Computed values

Formula; Symmetry; Case; Method; Remark; ΔEf [eV atom⁻¹]
ordered Mo0.5W0.5B2; R3m; 1:1 superlattice; WC; doubtful: it includes the strain energy of another functional's geometry; -0.46
MgY3Al2; P4/mmm; -; OFR2; doubtful: it includes the strain energy of another functional's geometry; -0.35